Simulation summary

According to r2SCAN, a pair made of a W atom occupying a Hf lattice site and a La atom occupying a Hf lattice site in monoclinic hafnium oxide (lowest-energy configuration for each charge state) (remark: the supercell may bias an open shell's anisotropy; not checked against measurements) has a lowest principal value of the force dipole tensor at defect charge q = 0 (positive when it dilates the crystal) of 6.9 eV, a middle principal value of the elastic dipole tensor P_ij at q = 0 (positive = expands the crystal) of 13.9 eV and a largest principal value of the elastic dipole tensor in charge state 0 (positive for lattice expansion) of 16.6 eV.
According to ωB97X-D3(BJ), the reaction of In(CH₃)₃ with CH₃CH₂OH to form In(CH₃CH₂O)(CH₃)₂ and CH₄ in the gas phase has a r(H–C) for the bond formed in the second product of 1.10 angstrom and a H–C Mayer bond order in the second product (new bond) of 1.00.
According to LAK on r2SCAN geometries, an O atom (bonded to 1 In, 1 Ga and 2 Zn; 2.86 Å from the defect) at an O vacancy with one H 2.3 Å away (charge +1; as H on metal; the missing O was bonded to 1 In, 1 Ga and 2 Zn; the metals nearest to the vacant site are Ga at 2.0 Å, Zn at 2.2 Å, Zn at 2.4 Å, In at 3.0 Å and Ga at 3.1 Å) in a-InGaZnO₄ (remark: such values missed their lab check; a learned potential made the glass) has a ¹⁷O C_Q of 2.85 MHz.
At the HISS level, interstitial C near the interface of SiO2 on the polar faces of 4H-SiC (model 3) (0.6 Å into the amorphous SiO2 from interface 2, the C face, (000-1), of 4H-SiC against SiO2, bonded to 1 C + 1 O at charge +2, bonded to 1 C + 1 H + 1 O + 1 Si at charge -2, Fermi level at the VBM of 4H-SiC, against graphite) (remark: one site in one model; includes a wider rearrangement of the stack; the defect moves or rebonds away from this site; not checked against measurements) shows an E_f (q = -1) of 5.74 eV and an E_f (q = -2) of 9.23 eV.
According to r2SCAN+rVV10, the band of the rock of CH3 bonded to three Mo (mixed with the Mo-C stretch of CH3 bonded to three Mo; the lower in wavenumber of 2 such; one mode per cell) at the reacting site after the step InMe3 → InMe2* + Me* on clean Mo(110) (1.1 nm² supercell) (remark: the product may have lower forms) has a fraction of the band's vibrational character from the assigned motion of 74 %.
According to PBE0-D3(BJ)/SMD//B3LYP-D4, SiF(SiH₃)₃ + S(O)₂(OH)(OOH) → SiF(SiH₃)₂(OSiH₃) + H₂SO₄ (in water) (1 mol dm⁻³ in pure water, undissociated forms, no explicit solvent) (remark: checked against only a few measurements) has a ΔG_rxn at 25 °C of -512.5 kJ mol⁻¹.
At the PBEsol level, 2-atom Zn nucleus on a Ti(0001) substrate (lowest-energy structure found, unreacted with the surface) (remark: the same calculation in r2SCAN+rVV10 missed its lab check; the program warned about an electronic state; the slab's magnetism may be an artefact) shows an E_b = [n E_adatom/slab − E_cluster/slab − (n − 1) E_slab]/n of 0.04 eV, an E_detach (one atom to an isolated adatom) of 0.07 eV, an energy per atom relative to the bulk metal of -0.32 eV and an E_bind per atom, free-atom reference (positive = stable) of 1.90 eV.
At the r2SCAN-D4/SMD//B3LYP-D4 level, the attack of aqueous F⁻, accompanied by NH₄⁺, on SiO₂ (modeled by the Si(OSiH₃)₃-OSiH₃ cluster) with rupture of the Si–O bond (explicit solvation by 3 extra waters, 1 molar etchant in preassociated form, associative channel) (remark: this method missed its lab check; the change with temperature is unreliable) shows a per-bond log10 TST rate (rate in s⁻¹) for 1 M preassociated etchant at T = 80 °C of -0.1.
At the RPBE + a Boltzmann size-effect model level, monoclinic CoGe [C2/m] (averaged over orientations, single crystal with fully diffuse surfaces) (remark: not checked against measurements; its bulk resistivity comes from a calculation that missed its lab check) shows a line resistivity at 295 K (5 nm CD, aspect ratio 1) of 81.5 μΩ-cm, a line resistivity at 295 K (10 nm CD, aspect ratio 1) of 58.3 μΩ-cm, a line resistivity at 295 K (20 nm CD, aspect ratio 1) of 46.5 μΩ-cm and a line resistivity at 295 K (50 nm CD, aspect ratio 1) of 39.6 μΩ-cm.
According to r2SCAN, interstitial O in amorphous Ga-Zn oxide (Ga:Zn = 5:1) (at a site where it rests at charge 0 as a peroxide ion, with O bonded to Ga at 1.89 Å, and O bonded to Ga at 1.93 Å, Ga at 1.96 Å) (remark: a learned potential made the glass; not checked against measurements, and a related check on crystals missed; a single hole may be bound too weakly; one site in one model; a lower form of another sort isn't counted) has an effective electron–electron correlation energy U of -0.88 eV.
At the r2SCAN level, Mo3Si [Pm-3n] (Cr3Si-type structure, in shear on (001) along [110], other stresses relaxed) shows a lowest Christoffel eigenvalue ρv² over all propagation directions at 24.5% shear strain of 31.5 GPa.
At the transition-state theory on PBEsol level, a single Au adatom on Zr(0001) (remark: the same calculation in r2SCAN+rVV10 missed its lab check on barriers) shows an adatom hop rate per path along the easy diffusion direction at 25 °C of 1.1e+10 s⁻¹ and an adatom hop rate per path along the easy diffusion direction at 100 °C of 3e+10 s⁻¹.
According to harmonic transition-state theory on r2SCAN+rVV10//rev-vdW-DF2, SiH₂I₂* dissociation to SiHI₂* and H* on the Co/Si-terminated CoSi(100) surface at a preadsorbed Co coverage of 20.5 nm⁻² (1.17 nm² surface supercell) (remark: the same calculation in rev-vdW-DF2 missed its lab check on clean surfaces' barriers; the energy of spin polarization is rev-vdW-DF2's; an adsorbed state may be short-lived; the saddle is mainly another motion than the bond's breaking; the slab's lower magnetic state isn't used; further bonds break past the saddle) has a common logarithm of the rate constant of the back reaction in s⁻¹ per site, at 300 °C and unit coverages of -5.4.
At the RPBE-D3//r2SCAN+rVV10 level, acetic acid adsorbed on α-cristobalite SiO2(101) with 4.9 OCH3 per nm² (associative (non-dissociative) adsorption at 0.61 nm⁻²) (remark: not checked against measurements; distant slab atoms move, so it may depend on the cell's size) shows an energy of adsorption, negative when adsorption is favorable of -0.43 eV.
According to r2SCAN molecular dynamics, one impact of a neutral 50 eV Ne atom on bare Si(100), with buckled dimers (p(2×2)) (incident along the normal, aimed at a point 0.1 Å from the highest Si atom, on a line that passes 0.10 Å from Si at the top and 1.82 Å from Si 1.4 Å below the top, slab at 0 K, depths below the host's highest atom, negative above it) (remark: the pseudopotentials make the closest collision's repulsion too low; the slab is thin for this impact; one trajectory, not a mean) has a projectile depth d(t = 31.1 fs) of -1.16 angstrom and a projectile depth d(t = 45.6 fs) of -1.67 angstrom.
At the r2SCAN level, Si on Zr's site next to Y on Zr's site in monoclinic ZrO2 [P21/c] (charge -1, C1 symmetry, local vibrational mode: the 2nd highest of 3) (remark: its lab check passed, but had no case like this) shows a harmonic vibrational wavenumber of 906 cm-1, a harmonic LVM frequency ω with ³⁰Si instead of ²⁸Si as the defect Si atom of 898 cm-1 and a harmonic LVM frequency with one ¹⁶O located 1.64 Å from the defect Si replaced by ¹⁸O of 880 cm-1.